Calculated properties

formula; symmetry; method; result
TlMgMnBr5; C2/c; r²SCAN+U+rVV10 shifted to the HSE06 gap; "principal refractive index at 589 nm (axis inclined 34° to c) 1.93; refractive index n along [010] at λ = 589 nm 1.98; 589 nm refractive index along an indicatrix axis inclined at 55° to a 1.99"
PbBi2Po2S2; R-3m; r²SCAN+rVV10 shifted to the HSE06 gap; "RI at 589 nm (polarization ⊥ c) 6.42; c-axis refractive index at 589 nm 5.42"
NaSrScCl6; P-31c; r²SCAN+rVV10 shifted to the HSE06 gap; "RI at 589 nm (polarization ⊥ c) 1.74; c-axis refractive index at 589 nm 1.72"
MgGaAlTe3Se; P1; r²SCAN+rVV10 shifted to the HSE06 gap; "index of refraction at 22° to the b-axis for a wavelength of 589 nm 2.81; refractive index nearly perpendicular to (100) at a wavelength of 589 nm 2.84; principal refractive index at 589 nm (axis inclined 47° to c) 2.91"
LaH2At; Pmmn; r²SCAN shifted to the HSE06 gap with spin–orbit coupling; "a-axis refractive index at 589 nm 2.93; refractive index n along [010] at λ = 589 nm 2.98; c-axis refractive index at 589 nm 3.18"
FrTbZnSe3; Cmcm; r²SCAN+rVV10 shifted to the HSE06 gap; "a-axis refractive index at 589 nm 2.48; refractive index n along [010] at λ = 589 nm 2.35; c-axis refractive index at 589 nm 2.49"
Ba2MnPaS5; Cmc21; r²SCAN+rVV10 shifted to the HSE06 gap; "a-axis refractive index at 589 nm 2.44; refractive index n along [010] at λ = 589 nm 2.39; c-axis refractive index at 589 nm 2.30"
Ag3ScF6; P6322; r²SCAN shifted to the HSE06 gap; "RI at 589 nm (polarization ⊥ c) 1.66; c-axis refractive index at 589 nm 1.65"
NaBi2RhO6; R3; r²SCAN shifted to the HSE06 gap; "RI at 589 nm (polarization ⊥ c) 1.86; c-axis refractive index at 589 nm 1.88"
BaFeBr4; I4122; r²SCAN+U+rVV10 shifted to the HSE06 gap; "RI at 589 nm (polarization ⊥ c) 1.78; c-axis refractive index at 589 nm 1.83"
Sm4O4Se3; Amm2; r²SCAN shifted to the HSE06 gap; "a-axis refractive index at 589 nm 4.56; refractive index n along [010] at λ = 589 nm 2.41; c-axis refractive index at 589 nm 2.29"
MgSe2; Pnnm; r²SCAN shifted to the HSE06 gap; "a-axis refractive index at 589 nm 3.03; refractive index n along [010] at λ = 589 nm 2.65; c-axis refractive index at 589 nm 2.45"
TaTeO5; P1; r²SCAN shifted to the HSE06 gap; "589 nm refractive index along an indicatrix axis inclined at 37° to a 2.16; principal refractive index at 589 nm (axis inclined 21° to c) 2.27; index of refraction at 33° to the b-axis for a wavelength of 589 nm 2.39"
K2C2O4·H2O; C2/c; r²SCAN shifted to the HSE06 gap; "principal refractive index at 589 nm (axis inclined 36° to c) 1.47; refractive index n along [010] at λ = 589 nm 1.55; 589 nm refractive index along an indicatrix axis inclined at 16° to a 1.61"
CuReF6; Cc; r²SCAN shifted to the HSE06 gap; "refractive index nearly perpendicular to (100) at a wavelength of 589 nm 2.84; refractive index n along [010] at λ = 589 nm 3.08; principal refractive index at 589 nm (axis inclined 4° to c) 3.45"
Sc2HfS5; Cmcm; r²SCAN shifted to the HSE06 gap; "a-axis refractive index at 589 nm 2.70; refractive index n along [010] at λ = 589 nm 2.77; c-axis refractive index at 589 nm 2.92"
Sc3VO7; C2221; r²SCAN shifted to the HSE06 gap; "a-axis refractive index at 589 nm 2.41; refractive index n along [010] at λ = 589 nm 2.49; c-axis refractive index at 589 nm 2.39"
NaYSnCl6; P-31c; r²SCAN+rVV10 shifted to the HSE06 gap; "RI at 589 nm (polarization ⊥ c) 1.95; c-axis refractive index at 589 nm 1.93"
Na3Cr2SbS6; C2/m; r²SCAN shifted to the HSE06 gap; "refractive index at 589 nm approximately along c* 2.55; 589 nm refractive index along an indicatrix axis inclined at 8° to a 2.84; refractive index n along [010] at λ = 589 nm 2.86"
Na3Th(PO4)(P2O7); P-1; r²SCAN shifted to the HSE06 gap; "index of refraction at 21° to the b-axis for a wavelength of 589 nm 1.64; principal refractive index at 589 nm (axis inclined 40° to c) 1.64; 589 nm refractive index along an indicatrix axis inclined at 5° to a 1.65"
KAg2BiCl6; R3; r²SCAN+rVV10 shifted to the HSE06 gap; "RI at 589 nm (polarization ⊥ c) 1.99; c-axis refractive index at 589 nm 1.96"
CsAuTe; Pmma; r²SCAN+rVV10 shifted to the HSE06 gap; "a-axis refractive index at 589 nm 3.22; refractive index n along [010] at λ = 589 nm 2.16; c-axis refractive index at 589 nm 2.92"
SrErCuS3; Cmcm; r²SCAN shifted to the HSE06 gap; "a-axis refractive index at 589 nm 2.57; refractive index n along [010] at λ = 589 nm 2.49; c-axis refractive index at 589 nm 2.56"
Li2SrRu2O7; I4/mmm; r²SCAN shifted to the HSE06 gap; "RI at 589 nm (polarization ⊥ c) 3.57; c-axis refractive index at 589 nm 2.95"
BiZnIn2O6; R3; r²SCAN shifted to the HSE06 gap; "RI at 589 nm (polarization ⊥ c) 2.26; c-axis refractive index at 589 nm 2.01"
KNa3TcO5; C2/m; r²SCAN shifted to the HSE06 gap; "refractive index n along [010] at λ = 589 nm 1.75; refractive index at 589 nm approximately along c* 1.85; 589 nm refractive index along an indicatrix axis inclined at 3° to a 2.06"
AgAuBr2Cl2; C2/c; r²SCAN+rVV10 shifted to the HSE06 gap; "refractive index n along [010] at λ = 589 nm 2.74; c-axis refractive index at 589 nm 3.20; refractive index at 589 nm normal to the bc plane 3.37"
MgCoMn3O8; C2/m; r²SCAN+U shifted to the HSE06 gap; "refractive index at 589 nm approximately along c* 2.05; 589 nm refractive index along an indicatrix axis inclined at 6° to a 2.41"
Pu3TeBr7; P3m1; r²SCAN+rVV10 shifted to the HSE06 gap; "RI at 589 nm (polarization ⊥ c) 2.14; c-axis refractive index at 589 nm 1.92"
hexagonal PuH3; P63/mmc; r²SCAN shifted to the HSE06 gap; "RI at 589 nm (polarization ⊥ c) 2.81; c-axis refractive index at 589 nm 3.19"
KCoO2; I-42d; r²SCAN+U shifted to the HSE06 gap; "RI at 589 nm (polarization ⊥ c) 2.14; c-axis refractive index at 589 nm 2.07"
CsRb2Cu3As2; R-3m; r²SCAN+rVV10 shifted to the HSE06 gap; "RI at 589 nm (polarization ⊥ c) 3.34; c-axis refractive index at 589 nm 2.93"